Calculated properties

A Hf–Ge defect pair (Hf<sub>Si</sub>–Ge<sub>Si</sub>) in α-quartz SiO<sub>2</sub> (P3<sub>2</sub>21, No. 154) (charge -1, spin 1/2, about C1 symmetry, nucleus: O with 1 Si at 1.59 Å and 1 Ge at 1.83 Å, 1.83 Å from the atom with the most spin) was studied in DFT-HSE06 (remark: a lower, rearranged state exists), where its net p spin on the atom (in its PAW sphere) equals 0.097 electrons.
Within r2SCAN on HSE06 geometries, a Sn–Ba defect pair (Sn<sub>Hf</sub>–Ba<sub>Hf</sub>) in baddeleyite-type HfO<sub>2</sub> (charge -1, spin 1/2, about C1 symmetry, nucleus: O with 3 Hf at 2.05 to 2.11 Å, 2.61 Å from the atom with the most spin) is found to have a quadrupole coupling eQVzz/h of ¹⁷O of -0.55 MHz and a net spin on the atom (in its Voronoi cell) of 0.032 electrons.
interstitial O at the Σ5 (310)[001] symmetric tilt grain boundary in bcc Mo (0 K tensile test normal to the GB at fixed cross section, one O solute per 0.31 nm² of GB, bicrystal model with 52 sites, 5.2 Å smallest width and 13 Å GB spacing, elongation relative to the clean bicrystal, tension positive) was studied in RPBE (remark: not fully relaxed), where its normal stress (at 15% strain) equals 14.4 GPa, its normal stress (at 18% strain) equals 13.2 GPa and its normal stress (at 21% strain) equals 13.8 GPa.
a pair of substitutional Cl atoms on adjacent top and bottom S sites in freestanding monolayer 2H-WS<sub>2</sub> was studied in r2SCAN+rVV10+SOC (remark: such values missed their lab check), where its transition level above valence band (0/-1) equals 1.68 eV, its transition level below conduction band (0/-1) equals 0.03 eV and its transition level relative to the vacuum level (0/-1) equals -4.04 eV.
An O atom (bonded to H and C; donating an H bond to O) of intact adsorbed 2,2,6,6-tetramethyl-3,5-heptanedione (enol) on Ru(0001), with a quarter layer of O in hcp hollows (2×2) (coverage 0.57 per nm²) was studied in r2SCAN+rVV10, where its bond length O-H equals 1.02 Å, its bond length O-C equals 1.33 Å, its hydrogen-bond length from H to its acceptor (donated to O) equals 1.52 Å and its height above the adsorbate-free surface's top heavy atom equals 1.5 Å.
As on O's site in α-Al2O3 (R-3c) (charge +5, As relaxed off the site, like an interstitial beside a vacancy) was studied in HSE06 (partly with r2SCAN force constants) + T-matrix (remark: not checked against measurements; the defect's scattering is probably a little low; a charged defect's resonance can depend on the cell's size; rough, as an atom is too loosely held to be harmonic), where its lowest resonant phonon-scattering frequency (sharp or broad, from the scattering phase shifts) equals 1.6 THz.
Within binary-encounter-Bethe (BEB) theory on Hartree-Fock orbitals with an ωB97M-V threshold, gaseous V(SMe)4 (name: tetrakis(methanethiolato)vanadium) (remark: not checked against measurements; its ionization threshold is unsure) is found to have an electron-impact ionization rate coefficient (Maxwellian electrons, kT = 2 eV) of 1e-15 m³/s, an electron-impact ionization rate coefficient (Maxwellian electrons, kT = 3 eV) of 7.5e-15 m³/s, an electron-impact ionization rate coefficient (Maxwellian electrons, kT = 5 eV) of 4.5e-14 m³/s and an electron-impact ionization rate coefficient (Maxwellian electrons, kT = 10 eV) of 2.2e-13 m³/s.
Within RPBE, a single Hf adatom at a square-microfacet (A-type) step on the Ag(111) surface (remark: the adatom is metastable, as it's lower once it enters or rearranges the surface) is found to have an energy at the step's foot relative to the terrace of -0.856 eV.
Ru self-diffusion along the coincidence interface of Ru(0001) with Al-terminated α-Al2O3(0001) (periodic interface cell with 3:1 surface cells, 30° between the lattices, Al<sub>2</sub>O<sub>3</sub> strain -1.6% × -1.6%) was studied in DFT-r2SCAN (remark: this method missed its lab check; an idealized interface; the cell's two interfaces act on each other across the thin layer), where its formation energy of the Ru self-interstitial equals 4.09 eV.
Ag on Zn's site next to a vacancy of O in wurtzite ZnO (P63mc) (charge 0, spin 1/2, about Cs symmetry, nucleus: O with 4 Zn at 1.94 to 2.00 Å, 4.35 Å from the atom with the most spin, mean of 2 alike) was studied in DFT-HSE06 (remark: this charge is never the stable one), where its net p spin on the atom (in its PAW sphere) equals 0.019 electrons.
Within DFT-PBEsol, N diffusion along the coincidence interface of Mo(110) with N-terminated wurtzite AlN(000-1) (periodic interface cell with 6:5 surface cells, 19.5° between the lattices, AlN strain 1.4% × -0.6%) (remark: the same calculation in r2SCAN missed its lab check; an idealized interface) is found to have an activation energy including any defect formation (along [-111]) of 1.87 eV, an activation energy including any defect formation (along [1-12]) of 1.94 eV, an activation energy in the easiest direction minus the bulk's of 1.08 eV and an activation energy in the easiest direction minus the bulk's, plus the segregation energy of -0.34 eV.
Within B3LYP-D4/C-PCM, the first transition state in the aqueous cleavage of the Ge-O bond of Ge(GeH3)(OH)2-OGeH3 (a cluster model of germanium's native oxide) by OH⁻ (3 further explicit waters, etchant at 1 mol/L, associative path; at this point: Ge-O forms) is found to have a Ge-O distance (bond to the leaving group) of 1.824 Å, a magnitude of the imaginary frequency of 90 cm-1, a Ge-O distance (forming bond) of 2.557 Å and an angle between the forming bond and the bond to the leaving group of 169 degrees.
an O vacancy near the interface of amorphous Al<sub>2</sub>O<sub>3</sub> on monolayer MoS<sub>2</sub> (z = 1.5 Å into a-Al<sub>2</sub>O<sub>3</sub> (z = 0 at interface 1), bonding neighbors: 3 Al) was studied in HISS (remark: one site in one model; one charge is only metastable; includes a wider rearrangement of the stack; not converged with the cell's size; a lower structure may be missing; the same calculation in HSE06 missed its lab check), where its transition level above valence band of monolayer MoS2 (+2/0) equals 3.12 eV.
Within DFT-r2SCAN, an O atom (bonded to 3 In and 1 Ga; 3.25 Å from the defect) at an O vacancy (charge +2; the missing O was bonded to 2 In and 1 Ga; nearest metals Ga at 1.3 Å, In at 2.4 Å, In at 2.5 Å, Zn at 2.9 Å and In at 3.3 Å) in a-In–Ga–Zn–O with cation ratio In:Ga:Zn = 10:1:1 (remark: such values missed their lab check; a learned potential made the glass; includes a lasting rearrangement of the glass) is found to have a quadrupole coupling C_Q of ¹⁷O of -2.98 MHz and a field-gradient asymmetry η of 0.38.
Within r2SCAN on HSE06 geometries, a H–Al defect pair (H<sub>i</sub>–Al<sub>Ti</sub>) in rutile TiO<sub>2</sub> (P4<sub>2</sub>/mnm, No. 136) (charge +1, spin 1/2, about C1 symmetry, nucleus: Al with 6 O at 1.87 to 1.96 Å, part of the defect, 1.94 Å from the atom with the most spin) is found to have a quadrupole coupling eQVzz/h of ²⁷Al of -2.00 MHz and a net spin on the atom (in its Voronoi cell) of -0.007 electrons.
the aqueous conversion of [WO(C2H3O2)(OH)2(H2O)2] (distorted octahedral, doublet, ligand bound by 1 carboxyl O) to [WO(C2H4O2)(OH)3] (trigonal bipyramidal, doublet, ligand bound by 1 carboxyl O, protonated at carboxyl O) (balanced by liquid water; ligand, in any protonation state: acetate) was studied in ωB97M-V/SMD//B3LYP-D4 with no outer waters (remark: not checked against measurements), where its standard Gibbs energy change at 25 °C equals 11.7 kJ/mol.
The reaction Al-O + CH3OH → Al-OCH3 + H-O of one molecule with one Al-O bond in amorphous LaAlO3 (at one 1.75 Å bond picked as typical, with the attacked Al bonded to 4 O, and the leaving O to 2 Al and 2 La at angles of 85°, 121° and 126° to the bond) was studied in r2SCAN+rVV10 (remark: barely checked against measurements; a learned potential made the glass; other bonds change too; probably about 0.2 eV too low, to judge by coupled cluster on molecules; the search is unsure in glasses with a metal; includes the molecule's move from another atom, where it may react more easily; the attacked bond doesn't fully break; a higher saddle may lie on the way), where its activation barrier (from the molecule's lowest state beside the bond) equals 0.68 eV.
A Ga atom (with a share of the trapped electrons; neighbours O at 1.88, 1.88 and 1.95 Å; nearest metal Ga at 2.50 Å; 1.79 Å from the defect) at an O vacancy with one H 2.3 Å away (charge -1; as H on metal; the missing O was bonded to 2 Ga and 1 Zn; the metals nearest to the vacant site are Ga at 1.6 Å, Ga at 1.8 Å, Zn at 2.5 Å, Zn at 2.9 Å and Zn at 3.3 Å) in a-GaZnO (Ga:Zn = 1:5) was studied in LAK on r2SCAN geometries (remark: such values missed their lab check; a learned potential made the glass; metals trap two of the electrons, and in HSE06 such forms are almost never as stable as charge +1), where its quadrupole coupling C_Q of ⁷¹Ga equals -18.5 MHz and its field-gradient asymmetry η equals 0.30.
A Si–C defect pair (Si<sub>Hf</sub>–C<sub>O</sub>) in ordered Hf<sub>0.5</sub>Zr<sub>0.5</sub>O<sub>2</sub> (Pc, No. 7) (polar orthorhombic phase, Hf and Zr in alternate (001) planes, charge +1, spin 1/2, on the O site with 2 Hf and 1 Zr at a mean 2.11 Å, about C1 symmetry, nucleus: Zr with 7 O at 2.09 to 2.26 Å, 3.12 Å from the atom with the most spin) was studied in DD-PBE0 on HSE06 geometries (remark: the isotropic part is numerically unsure by about 3 MHz; the isotropic part lacks core polarization), where its isotropic ⁹¹Zr hyperfine coupling a equals -13.9 MHz.
Within DFT-PBEsol, Ti diffusion along the coincidence interface of Mo(110) with Ti-terminated TiN(111) (periodic interface cell with 14:13 surface cells, 0.8° between the lattices, TiN strain 0.2% × -2.7%) (remark: the same calculation in r2SCAN missed its lab check; an idealized interface) is found to have an energy of the substitutional Ti above the most stable state of Ti there of 0.00 eV and an energy of the pair of substitutional Ti and a vacancy on Mo sites above the most stable state of Ti there of 2.87 eV.
A freestanding 1.17 nm (101) film of tantalum silicide (Ta<sub>2</sub>Si) (I4/mcm, No. 140) (18 atomic planes, Ta termination top and bottom, bulk-truncated d<sub>12</sub>(Ta–Si) = 0.34 Å, 300 K, I ∥ [1-1-1]) was studied in PBEsol on rescaled r2SCAN geometries (remark: not checked against measurements), where its ballistic conductance per width (Fermi level shifted by -0.2 eV) equals 5.08 G₀/nm, its ballistic conductance per width (Fermi level shifted by -0.1 eV) equals 4.78 G₀/nm, its ballistic conductance per width (Fermi level shifted by +0.1 eV) equals 4.55 G₀/nm and its ballistic conductance per width (Fermi level shifted by +0.2 eV) equals 4.71 G₀/nm.
the reaction Ru(dmbd)(CO)3* → Ru(CH3C(CH2)C(CH2)CH2)(CO)3* + H* on Al-terminated RuAl(100) precovered with 1.2 dmbd per nm² (1.61 nm² cell, dmbd: 2,3-dimethylbutadiene) was studied in optB88-vdW//rev-vdW-DF2 (remark: the same calculation in rev-vdW-DF2 missed its lab check on clean surfaces' barriers; the barrier may be far too high, as the path may not begin at the reactant's lowest pose; any barrier to entering the layer is left out), where its energy of the transition state relative to the gas-phase reactant equals -0.04 eV.
a V_O–H pair near the amorphous SiO<sub>2</sub>/1L MoS<sub>2</sub> heterointerface (1.8 Å into the a-SiO<sub>2</sub> from interface 1) was studied in HSE06+D3(BJ) (remark: one site in one model), where its net spin moment (charge state +1) equals 0.00 μB, its length of the H atom's shortest bond, to Si (charge state +1) equals 1.468 Å and its intrinsic atomic orbital (IAO) charge of the H atom (charge state +1) equals -0.17 e.
Within r2SCAN+rVV10, a single Zn adatom at a densely packed step edge of Au(100) (remark: this method missed its lab check on barriers) is found to have a hopping barrier on the upper terrace of 0.718 eV, a hopping barrier along the step's foot of 0.531 eV, a Ehrlich-Schwoebel barrier by a hop (descent saddle less terrace saddle) of 0.128 eV, a barrier for descending the step by exchange, from its upper edge of 0.483 eV and a Ehrlich-Schwoebel barrier by exchange (descent saddle less terrace saddle) of -0.199 eV.
Within rev-vdW-DF2, the barrier-top configuration for O diffusion into stepped Rh(211) (1.4 × 10¹⁴ O atoms/cm², between the preferred subsurface site in the top 2.15 Å and the preferred site 2.15–4.3 Å deep) is found to have a vibrational frequency of O in the fixed host (lower of two modes across the path) of 574 cm⁻¹ and a vibrational frequency of O in the fixed host (higher of two modes across the path) of 677 cm⁻¹.
A vacancy–C defect pair (Va<sub>N</sub>–C<sub>B</sub>) in hexagonal BN (-2 charge state, lattice parameters fixed at experimental values) was studied in DFT-r2SCAN, where its Bader charge of N (one atom 3.3 Å from the defect's centre) equals -2.23 e, its Bader charge of N (one atom 3.4 Å from the defect's centre) equals -2.23 e, its Bader charge of N (one atom 3.5 Å from the defect's centre) equals -2.20 e, its Bader charge of N (one atom 3.6 Å from the defect's centre) equals -2.20 e and its Bader charge of N (one atom 3.7 Å from the defect's centre) equals -2.24 e.
Within r2SCAN on r2SCAN+rVV10 geometries, a surface Ir atom (bonded to 9 Ir, and to Se of the adsorbate; 0.1 Å above the adsorbate-free surface's top heavy atom) beside intact adsorbed H2Se on bare Ir(111) (coverage 0.98 per nm²) (remark: at best metastable, as a reacted form is lower) is found to have a Bader charge of Ir (ground state) of -0.07 e and a Bader charge of Ir (with the core hole, counting its charge) of -0.21 e.
Within optB88-vdW//rev-vdW-DF2, the surface reaction WOF<sub>4</sub>_ad → WOF<sub>3</sub>_ad + F_ad on Si-terminated WSi<sub>2</sub>(112) (tetragonal phase) in the presence of 18.5 coadsorbed W per nm² (A = 1.24 nm²) (remark: the same calculation in rev-vdW-DF2 missed its lab check on clean surfaces' barriers; the layer is metastable; only an estimate, as no saddle converged; it binds differently on the clean surface; the clean surface's value is doubtful) is found to have an energy of the transition state less that on the clean surface, both relative to the gas of -4.85 eV.
Mg on In's site next to a vacancy of P in zinc-blende InP (F-43m) (charge +1, spin 1/2, about C3v symmetry, nucleus: Mg with 3 P at 2.46 Å, part of the defect, 4.65 Å from the atom with the most spin) was studied in DFT-HSE06 (remark: this charge is never the stable one), where its quadrupole coupling eQVzz/h of ²⁵Mg equals 24.0 MHz, its field-gradient asymmetry η equals 0.00, its net spin on the atom (in its Voronoi cell) equals 0.053 electrons and its net p spin on the atom (in its PAW sphere) equals 0.002 electrons.
Within HISS, a Sn atom occupying a P lattice site in gallium phosphide (GaP) (overall spin moment 1 μB when the defect charge is 0, 0 μB when it is -1) is found to have a mass-weighted displacement ΔQ between the charge states (0/-1) of 2.00 amu^½ Å and a largest displacement of an atom between the charge states (0/-1) of 0.12 Å.
Within HSE06 (relaxed in HSE06), chlorine interstitial (Cl_i) in amorphous In-Ga oxide with In:Ga = 1:5 (relative to ½Cl<sub>2</sub> with E<sub>F</sub> at the conduction band minimum, for a site whose q = -1 configuration is chloride, Cl bridging In at 2.58 Å and Ga at 2.65 Å) (remark: a learned potential made the glass; not checked against measurements; one site in one model) is found to have a formation energy (charge -1) of -0.57 eV.
Within RPBE//rev-vdW-DF2, the reaction Ni(CO)4(g) → Ni(s) + 2 C(s) + 2 CO2(g) (remark: this method missed its lab check, putting depositions too far uphill) is found to have an electronic reaction energy of -1.62 eV, a reaction free energy with each gas at 1 bar (200 °C) of -1.76 eV, a reaction free energy with each gas at 1 bar (300 °C) of -1.80 eV and a reaction free energy with each gas at 1 bar (400 °C) of -1.84 eV.